compound  space group  method  bulk modulus B_0 [GPa]
rhombohedral intermetallic Ca2Pd3Al  No. 166  MACE-MPA-0 (machine-learned potential)  80
Mg2Cd2S3Te  Cmmm  r2SCAN  72
orthorhombic MgCd3SeTe3  No. 25  PET-OMAD-S (machine-learned potential)  40
CuGaSeS  Cc  PET-OMAD-S (machine-learned potential)  74
tetragonal Na2Cs2SIBr  No. 107  PBEsol  11
NaBaSrO6I  R3  r2SCAN  49
rhombohedral SnSi6C7  No. 160  PBEsol  204
monoclinic PbSn2SiO8  No. 12  r2SCAN  201
monoclinic intermetallic TiCu2Al  No. 10  SevenNet-l3i5 (machine-learned potential)  106
Mo2Ru3Ni  P3m1  PBEsol  293
monoclinic tin molybdenum selenide SnMoSe4  No. 8  LDA  51
orthorhombic PbGe3Si6  No. 44  PET-OMAD-S (machine-learned potential)  71
orthorhombic intermetallic Zr6Ag3AlIn2  No. 65  PBEsol  112
CaS2  C2/c  HSE06  48
WTiMo2C4  Pmm2  PBEsol  331
BaLaPd2P2  P-3m1  HSE06  87
tetragonal intermetallic TiTaMoRu  No. 99  SevenNet-l3i5 (machine-learned potential)  231
Y3ScPt4Sb4  P-43m  PBEsol  114
cubic magnesium hafnium oxide Mg6HfO8  No. 225  PBEsol  131
tetragonal lanthanum scandium silicide LaScSi  No. 139  r2SCAN  64
monoclinic Al4Co4SiGe  No. 12  PBEsol  168
tetragonal intermetallic Ti3RhZn2  No. 99  PBEsol  143
BaCdAsH  P4/nmm  PET-MAD-S 1.6 (machine-learned potential)  37
tetragonal intermetallic TaNi6Sn  No. 123  HSE06  205